Computed values

A15 Mo3Ge | r2SCAN, at 300 K with vibrations | r2SCAN volume at 300 K including vibrational effects 15.12 Å3/atom